First-principles data

compound  symmetry  system  theory  result
VTi$_2$O$_6$  C222, No. 21  -  r2SCAN meta-GGA  density of electronic states g(E) within roughly 0.4 eV on either side of the Fermi level 0.206 states/eV per atom; degree of spin polarisation around E$_F$ 95.56 %; maximum atom-resolved spin moment 0.701 μB
Hf2TaNbC4  I4/mmm  neutral N interstitial, 32-atom cell  mBEEF  density of electronic states g(E) within roughly 0.4 eV on either side of the Fermi level 0.266 states/eV per atom
Th4CuAg3As4O4  I-42m  -  DFT (PBEsol)  density of electronic states g(E) within roughly 0.4 eV on either side of the Fermi level 0.042 states/eV per atom; excess enthalpy over a mechanical mixture of P4/nmm ThCuAsO and P4/nmm ThAgAsO 12.82 meV per atom
HfZrSi2  Amm2  As substituting for Si (next to 4 Hf, 2 Si and 3 Zr), 1 in 12  DFT (PBEsol)  density of electronic states g(E) within roughly 0.4 eV on either side of the Fermi level 0.367 states/eV per atom
PbZnS$_2$  P4/mmm, No. 123  -  WC  density of electronic states g(E) within roughly 0.4 eV on either side of the Fermi level 0.209 states/eV per atom
L12 Pd$_3$Fe  -  Be-for-Pd substitution (BePd), 1/24 substitution  r2SCAN+rVV10  density of electronic states g(E) within roughly 0.4 eV on either side of the Fermi level 0.690 states/eV per atom; degree of spin polarisation around E$_F$ -46.02 %; cell spin magnetic moment 34.85 μB; maximum atom-resolved spin moment 3.604 μB
BiAuPd$_2$  Fm$\bar{3}$m, No. 225  Pb-for-Bi substitution (PbBi), 1/8 substitution  HSE06 hybrid DFT  density of electronic states g(E) within roughly 0.4 eV on either side of the Fermi level 0.251 states/eV per atom
Sn$_5$AgSr$_2$  I4mm, No. 107  neutral Sn vacancy (VSn) (8-fold site), supercell size: 32 atoms  MS-PBEl  density of electronic states g(E) within roughly 0.4 eV on either side of the Fermi level 0.423 states/eV per atom